Calculated properties

As2BaO11Ta2 (R-3m, rhombohedral)
functional: r2SCAN+D3(BJ)
lowest zone-center optical phonon frequency (negative if imaginary): -90.02 cm-1
mean high-frequency relative permittivity: 3.611
directionally averaged long-wavelength refractive index: 1.900
extraordinary minus ordinary refractive index: -0.080